transition-state theory on r²SCAN+rVV10 predicts that bis(dimethylamino)dimethylsilane adsorbed on amorphous SiO$_{2}$ with 4.1 OH/nm² (A = 1.45 nm², P = 10 Pa) (remark: not checked against measurements; one patch of a glass that a learned potential made; the slab has a lower form) has a log₁₀ of the equilibrium fractional surface coverage of the undissociated molecule at 250 °C, reactions excluded of -4.2.